Computed values

crystal & case & method & remark & result \\
\hline
gaseous GaCl2(dmae) & name: dichloro(2-dimethylaminoethoxo)gallium & G0W0@ωB97X-D3(BJ)//ωB97X-D3(BJ) & - & binding energy of occupied level 1 (counted from the highest, with levels of like energy grouped) 10.1 eV \\
gaseous SiMe(NHMe) & name: methyl(methylamido)silicon & G0W0@ωB97X-D3(BJ)//ωB97X-D3(BJ) & - & binding energy of occupied level 1 (counted from the highest, with levels of like energy grouped) 8.4 eV; binding energy of occupied level 2 (counted from the highest, with levels of like energy grouped) 10.0 eV; binding energy of occupied level 3 (counted from the highest, with levels of like energy grouped) 11.9 eV; binding energy of occupied level 4 (counted from the highest, with levels of like energy grouped) 13.8 eV; binding energy of occupied level 5 (counted from the highest, with levels of like energy grouped) 14.0 eV; binding energy of occupied level 6 (counted from the highest, with levels of like energy grouped) 14.3 eV \\
gaseous SiS2 & name: silicon disulfide & G0W0@ωB97X-D3(BJ)//ωB97X-D3(BJ) & - & binding energy of occupied level 1 (counted from the highest, with levels of like energy grouped) 10.4 eV; binding energy of occupied level 2 (counted from the highest, with levels of like energy grouped) 11.7 eV; binding energy of occupied level 3 (counted from the highest, with levels of like energy grouped) 12.8 eV; binding energy of occupied level 4 (counted from the highest, with levels of like energy grouped) 15.3 eV \\
gaseous SiCl3(SH) & name: trichloro(sulfanyl)silane & G0W0@ωB97X-D3(BJ)//ωB97X-D3(BJ) & - & binding energy of occupied level 1 (counted from the highest, with levels of like energy grouped) 10.6 eV; binding energy of occupied level 2 (counted from the highest, with levels of like energy grouped) 12.0 eV; binding energy of occupied level 3 (counted from the highest, with levels of like energy grouped) 12.4 eV; binding energy of occupied level 4 (counted from the highest, with levels of like energy grouped) 13.1 eV; binding energy of occupied level 5 (counted from the highest, with levels of like energy grouped) 13.9 eV; binding energy of occupied level 6 (counted from the highest, with levels of like energy grouped) 14.9 eV \\
gaseous MgBr(OH) & name: bromo(hydroxo)magnesium & G0W0@ωB97X-D3(BJ)//ωB97X-D3(BJ) & - & binding energy of occupied level 1 (counted from the highest, with levels of like energy grouped) 10.8 eV \\
gaseous NbMe5 & name: pentamethylniobium & G0W0@ωB97X-D3(BJ)//ωB97X-D3(BJ) & not checked against measurements & binding energy of occupied level 1 (counted from the highest, with levels of like energy grouped) 9.2 eV; binding energy of occupied level 2 (counted from the highest, with levels of like energy grouped) 10.1 eV; binding energy of occupied level 3 (counted from the highest, with levels of like energy grouped) 10.7 eV; binding energy of occupied level 4 (counted from the highest, with levels of like energy grouped) 12.4 eV; binding energy of occupied level 5 (counted from the highest, with levels of like energy grouped) 13.1 eV; binding energy of occupied level 6 (counted from the highest, with levels of like energy grouped) 13.5 eV \\
gaseous GaHBr & name: bromohydridogallium & G0W0@ωB97X-D3(BJ)//ωB97X-D3(BJ) & not checked against measurements & binding energy of occupied level 1 (counted from the highest, with levels of like energy grouped) 8.5 eV; binding energy of occupied level 2 (counted from the highest, with levels of like energy grouped) 10.8 eV; binding energy of occupied level 3 (counted from the highest, with levels of like energy grouped) 10.9 eV; binding energy of occupied level 4 (counted from the highest, with levels of like energy grouped) 11.5 eV; binding energy of occupied level 5 (counted from the highest, with levels of like energy grouped) 12.2 eV; binding energy of occupied level 6 (counted from the highest, with levels of like energy grouped) 14.6 eV \\
gaseous LaCl3(CO) & name: carbonyltrichlorolanthanum & G0W0@ωB97X-D3(BJ)//ωB97X-D3(BJ) & not checked against measurements & binding energy of occupied level 1 (counted from the highest, with levels of like energy grouped) 11.2 eV; binding energy of occupied level 2 (counted from the highest, with levels of like energy grouped) 11.6 eV; binding energy of occupied level 3 (counted from the highest, with levels of like energy grouped) 12.1 eV; binding energy of occupied level 4 (counted from the highest, with levels of like energy grouped) 16.1 eV; binding energy of occupied level 5 (counted from the highest, with levels of like energy grouped) 18.4 eV; binding energy of occupied level 6 (counted from the highest, with levels of like energy grouped) 21.1 eV \\
gaseous Rh(PF3)3 & name: tris(trifluorophosphine)rhodium & G0W0@ωB97X-D3(BJ)//ωB97X-D3(BJ) & not checked against measurements & binding energy of occupied level 1 (counted from the highest, with levels of like energy grouped) 8.2 eV; binding energy of occupied level 2 (counted from the highest, with levels of like energy grouped) 9.1 eV; binding energy of occupied level 3 (counted from the highest, with levels of like energy grouped) 9.4 eV; binding energy of occupied level 4 (counted from the highest, with levels of like energy grouped) 9.9 eV; binding energy of occupied level 5 (counted from the highest, with levels of like energy grouped) 10.2 eV; binding energy of occupied level 6 (counted from the highest, with levels of like energy grouped) 10.7 eV \\
gaseous CH2FO & name: fluoromethoxy radical & G0W0@ωB97X-D3(BJ)//ωB97X-D3(BJ) & not checked against measurements & binding energy of occupied level 1 (counted from the highest, with levels of like energy grouped) 12.5 eV; binding energy of occupied level 2 (counted from the highest, with levels of like energy grouped) 13.0 eV; binding energy of occupied level 3 (counted from the highest, with levels of like energy grouped) 13.3 eV; binding energy of occupied level 4 (counted from the highest, with levels of like energy grouped) 14.2 eV; binding energy of occupied level 5 (counted from the highest, with levels of like energy grouped) 14.7 eV; binding energy of occupied level 6 (counted from the highest, with levels of like energy grouped) 15.4 eV \\
gaseous RuH2Cl2 & name: dichlorodihydridoruthenium & G0W0@ωB97X-D3(BJ)//ωB97X-D3(BJ) & not checked against measurements & binding energy of occupied level 1 (counted from the highest, with levels of like energy grouped) 10.3 eV; binding energy of occupied level 2 (counted from the highest, with levels of like energy grouped) 10.3 eV; binding energy of occupied level 3 (counted from the highest, with levels of like energy grouped) 11.2 eV; binding energy of occupied level 4 (counted from the highest, with levels of like energy grouped) 11.7 eV; binding energy of occupied level 5 (counted from the highest, with levels of like energy grouped) 11.7 eV; binding energy of occupied level 6 (counted from the highest, with levels of like energy grouped) 12.4 eV \\
gaseous HfOF & name: fluorooxohafnium & G0W0@ωB97X-D3(BJ)//ωB97X-D3(BJ) & not checked against measurements & binding energy of occupied level 1 (counted from the highest, with levels of like energy grouped) 8.0 eV; binding energy of occupied level 2 (counted from the highest, with levels of like energy grouped) 11.3 eV; binding energy of occupied level 3 (counted from the highest, with levels of like energy grouped) 11.4 eV; binding energy of occupied level 4 (counted from the highest, with levels of like energy grouped) 14.8 eV; binding energy of occupied level 5 (counted from the highest, with levels of like energy grouped) 15.4 eV; binding energy of occupied level 6 (counted from the highest, with levels of like energy grouped) 26.4 eV \\